In5AlN3Sb3 (space group Amm2, No. 38) by MACE-MPA-0 (machine-learned potential) (remark: without LO-TO splitting) → highest optical phonon frequency at Γ 604 1/cm
MgCu2I4 (space group I-42m, No. 121) by MACE-MPA-0+D3(BJ) (machine-learned potential) (remark: without LO-TO splitting) → highest optical phonon frequency at Γ 238 1/cm
HfTa (space group Pm-3m), -2.25% biaxial strain in the (001) plane, other dimensions held by PET-OMAD-S (machine-learned potential) (remark: without LO-TO splitting) → highest optical phonon frequency at Γ 155 1/cm
VMoPt8 (space group P4/m, No. 83) by PBEsol (remark: without LO-TO splitting) → highest optical phonon frequency at Γ 215 1/cm
RhPt3 (space group Pm-3m, No. 221), -1.2% (001) biaxial strain by r2SCAN (remark: without LO-TO splitting) → highest optical phonon frequency at Γ 210 1/cm
NbMo5N3 (space group P3m1, No. 156) by PET-OMAD-S (machine-learned potential) (remark: without LO-TO splitting) → highest optical phonon frequency at Γ 656 1/cm
NaSrGeNbO6 (space group F-43m, No. 216) by BEEF-vdW (remark: without LO-TO splitting) → highest optical phonon frequency at Γ 836 1/cm
Sr3WSe6 (space group C2/m, No. 12) by PET-MAD-S 1.6 (machine-learned potential) (remark: without LO-TO splitting) → highest optical phonon frequency at Γ 250 1/cm
Co4PdFe (space group Pmm2) by PBEsol (remark: without LO-TO splitting) → highest optical phonon frequency at Γ 266 1/cm
MgZnIn4Se8 (space group R3m) by PET-OMat-S (machine-learned potential) (remark: without LO-TO splitting) → highest optical phonon frequency at Γ 252 1/cm
Hf4TiBN4 (space group I4/m, No. 87) by MACE-MPA-0 (machine-learned potential) (remark: without LO-TO splitting) → highest optical phonon frequency at Γ 605 1/cm
ordered LaSb0.8As0.2 (space group Immm, No. 71) by SevenNet-0 (machine-learned potential) (remark: without LO-TO splitting) → highest optical phonon frequency at Γ 128 1/cm
C16H10ZnN4O2 (space group P-1, No. 2), pressurized to 1 GPa by PET-OMAD-S+D3(BJ) (machine-learned potential) (remark: without LO-TO splitting) → highest optical phonon frequency at Γ 3116 1/cm
beta-brass (CuZn) by PET-OMat-S (machine-learned potential) (remark: without LO-TO splitting) → highest optical phonon frequency at Γ 195 1/cm
Mg4LaZn (space group Pmma, No. 51) by PET-OMAD-S (machine-learned potential) (remark: without LO-TO splitting) → highest optical phonon frequency at Γ 275 1/cm
CuGeF6 (space group R-3, No. 148) by PET-OMat-S (machine-learned potential) (remark: without LO-TO splitting) → highest optical phonon frequency at Γ 582 1/cm
Ba4Au2AsP (space group P2/m) by r2SCAN (remark: without LO-TO splitting) → highest optical phonon frequency at Γ 197 1/cm
C2H4N2S2 (space group P21/c), at 3 GPa by HSE06+D3(BJ) (remark: without LO-TO splitting) → highest optical phonon frequency at Γ 3227 1/cm
ErOH (space group F-43m) by MACE-MPA-0 (machine-learned potential) (remark: without LO-TO splitting) → highest optical phonon frequency at Γ 998 1/cm
CdHg4S5 (space group I-4) by vdW-DF2 (remark: without LO-TO splitting) → highest optical phonon frequency at Γ 243 1/cm
Ni2Si3 (space group P-4c2, No. 116) by MACE-MPA-0 (machine-learned potential) (remark: without LO-TO splitting) → highest optical phonon frequency at Γ 411 1/cm
LaGaPBi (space group C2221) by PET-MAD-S 1.6 (machine-learned potential) (remark: without LO-TO splitting) → highest optical phonon frequency at Γ 244 1/cm
sodium zinc arsenate (space group I-4, No. 82) by SevenNet-0 (machine-learned potential) (remark: without LO-TO splitting) → highest optical phonon frequency at Γ 789 1/cm
KTaSe2 (space group P63/mmc, No. 194) by SG4 (remark: without LO-TO splitting) → highest optical phonon frequency at Γ 270 1/cm